Computed values

With DFT (r2SCAN), we obtain for monoclinic Ba2AlGeP (P2_1/m) a mean distance from the Ba site to its first shell of neighbours of 3.399 Å.